First-principles data

According to r2SCAN, trigonal ordered Zr₀.₅Ti₁.₅CS [P3m1] has an absorption of a small sphere in water (400 to 700 nm) of 19 μm²/μm³ and an absorption of a small sphere in water (700 to 1350 nm) of 6.4 μm²/μm³.
At the r2SCAN level, tetragonal Ti₂NbGe [P4/mmm] shows a colour CIELAB (L*) of 81, a colour CIELAB (a*) of -1, a colour CIELAB (b*) of 2 and a colour CIELAB (C*) of 2.
According to r2SCAN, tetragonal ScCuAu₄ [P4/mmm] has a quadrupole coupling size (Cu) of 3.65 MHz and a highest NQR line (Cu) of 1.82 MHz.
According to r2SCAN, cubic HfRhCu₄ [F4̄3m] has a bulk modulus of 186 GPa.